formula & space group & case & functional & remark & result & lab value \\
\hline
cryolite-type sodium hexafluoroscandate & - & Ti substitutional on Sc, 1 in 4 & r2SCAN meta-GGA & - & net spin moment of the cell 1 μB; largest spin moment on one atom 0.776 μB & - \\
Ru2Co3 intermetallic & - & (100)-cut slab, about 11 Å thick ({211} on the underlying cubic axes), with Cu for the outermost Ru & HSE06 hybrid DFT & - & theoretical band gap 0.00 eV & - \\
UHg2 intermetallic & No. 191 & (10-10) surface plane, 8.8 Å film & DFT (PBEsol) & - & density of states within about 0.2 eV of the Fermi level 2.056 states/eV per atom; spin polarisation near the Fermi level 56.48 %; largest spin moment on one atom 2.690 μB & - \\
vanadium hafnium niobium carbide (VHf3NbC5) & No. 44 & (010) surface plane, 6.7 Å film & HSE06 hybrid DFT & - & theoretical band gap 0.00 eV & - \\
Cu2ZnI4 & I-42m & (101) surface, 21.3 Å film & r2SCAN meta-GGA & - & ionization potential 5.40 eV & - \\
barium lead fluoride (Ba2PbF6) & No. 71 & (100) surface plane, 4.3 Å film & HISS & - & theoretical smallest direct gap 6.963 eV & - \\
strontium aluminum oxide (Sr3AlO) & No. 221 & - & vdW-DF-cx & - & density of states within about 0.4 eV of the Fermi level 0.671 states/eV per atom & - \\
CNNbZr & No. 25 & Se substitutional on N (next to 4 Nb and 2 Zr), 1 in 8 & r2SCAN meta-GGA & - & substitution energy 3.01 eV & - \\
scheelite-type SrMoO4 & I41/a & Al substituting for Mo, 1 in 4 & DFT (PBEsol) & doubtful: it relaxed to a cell whose proportions differ from the given one's by over 8% & substitution energy 5.62 eV & - \\
scandium platinum aluminum germanide (Sc2Pt4AlGe) & No. 38 & neutral vacancy on the Pt sublattice (next to 1 Al, 2 Ge, 4 Pt and 4 Sc), 24-atom cell, from the pure elements & r2SCAN meta-GGA & - & formation energy 2.19 eV & - \\
La6AgIn5 & Cmmm & (010) surface, 8.2 Å film & optPBE-vdW & - & work function 3.58 eV & - \\
Heusler GeLiNi2 & No. 225 & Pt substitutional on Ni, 1 in 16 & OFR2 & - & density of states within about 0.4 eV of the Fermi level 0.587 states/eV per atom & - \\
titanium(IV) oxide (001) & No. 62 & 13.6 Å film & Buckingham (force field) & - & surface energy 0.73 J/m² & TiO2 (rutile, P42/mnm): mean surface energy = 2.2 J/m² (anhydrous surface) \\
Al4Hf2ZrC6 & R-3m & Zn substituting for Al (site 1 of 2), 1 in 16 & r²SCAN+SOC & doubtful: it includes the strain energy of another functional's geometry & substitution energy 2.16 eV & - \\
Cd2Hg2SSe3 & No. 6 & neutral vacancy on the Hg sublattice (next to 4 Se), 32-atom cell, from the pure elements & DFT (PBEsol) & - & formation energy 2.19 eV & - \\
ordered Zr0.5Ti0.5N & No. 99 & C substitutional on N (site 1 of 8), 12.5% C & r2SCAN meta-GGA & - & lattice constant a 3.157 Å; lattice constant c 17.72 Å; mean distance from the doped site to its 6 nearest neighbours 2.248 Å; change in volume per atom 0.992 % & - \\
ordered CuSe0.5S0.5 & No. 4 & - & DFT (PBEsol) & - & lattice constant a 3.899 Å; lattice constant b 7.530 Å; lattice constant c 5.138 Å; density 5.668 g/cm³; mean distance to the nearest neighbour 2.255 Å; mean distance from Se to its 4 nearest neighbours 2.382 Å & - \\
lanthanum titanium antimonide (La3TiSb5) & No. 193 & Mg substitutional on Ti, 1 in 4 & r2SCAN meta-GGA & - & substitution energy 0.89 eV & - \\
AsGa3In3N5 & No. 8 & C substitutional on N (site 4 of 5), 1 in 15 & r2SCAN meta-GGA & - & density of states within about 0.4 eV of the Fermi level 0.037 states/eV per atom & - \\
TiPdSi & Pnma & (001) surface, 7.4 Å film & r2SCAN meta-GGA & - & surface energy 2.35 J/m² & - \\
CsGaCl3 & P-1 & - & SevenNet-l3i5 (machine-learned potential) & - & bulk modulus 7 GPa & - \\
Cd2S3Se3Zn4 & No. 6 & neutral vacancy on the S sublattice (site 2 of 3), 24-atom cell, from the pure elements & DFT (PBEsol) & - & formation energy 3.23 eV & - \\
ordered Ta0.5Nb0.5N & No. 44 & - & r2SCAN meta-GGA & - & theoretical widest gap near the Fermi level 0.572 eV; theoretical gap between filled and empty levels 0.572 eV & - \\
PtAg intermetallic & No. 59 & (010) surface plane, 4.7 Å film & HSE06 hybrid DFT & doubtful: it includes the strain energy of another functional's geometry & surface energy 1.19 J/m² & - \\
3R-CuLaO2 & - & - & DFT (PBEsol) & - & median energy of the optical transitions 6.155 eV & - \\
indium zirconium chloride (In2ZrCl6) & No. 12 & (001) surface plane, 22.9 Å film & SOGGA & - & ionization potential 6.56 eV & - \\
Mn2ZnC & R-3m & (11-20) surface, 4.2 Å film & HSE06 hybrid DFT & - & density of states within about 0.2 eV of the Fermi level 0.327 states/eV per atom; spin polarisation near the Fermi level -24.85 %; largest spin moment on one atom 3.225 μB & - \\
alpha-Sn & Fd-3m & (311) surface, 9.9 Å film, hydrogen-capped & PBEsol+D3(BJ) & - & ionization potential 4.78 eV & - \\
calcium copper antimonide (CaCuSb) & No. 194 & (11-20) surface plane, 4.4 Å film & r²SCAN+SOC & - & surface energy 0.87 J/m² & - \\
S5Te2Zn7 & No. 8 & - & r²SCAN+rVV10 & - & theoretical widest gap near the Fermi level 1.383 eV; theoretical gap between filled and empty levels 1.383 eV & - \\
Br2Cs2I4Ta & No. 12 & K substitutional on Cs, 1 in 8 & r2SCAN meta-GGA & - & substitution energy 0.46 eV & - \\
lead cadmium selenide (Pb5CdSe6) & No. 12 & (010) surface plane, 19.1 Å film & DFT-LDA & - & electron affinity 4.14 eV & - \\